Calculated properties

compound	space group	functional	volume [Å³/atom]
F7 K1 Tl2	Cmmm	PBEsol	16.6
Fe1 Ga1 Mn1 V1	F-43m	PBEsol	11.5
ordered Mg₀.₂₅Cd₁.₇₅Si	P-43m	MS-PBEl	21.9
C2 S1 Se3 Y8	C2/m	PBEsol	23.6
Ti2MoAl	P4/mmm	PBEsol	15.7
Au3 Pd4	C2/m	PBEsol	15.5
Cu2NiSiO5	C2/m	r2SCAN	11.2
Sc5GeSe2S3	C2/m	HSE06	20.6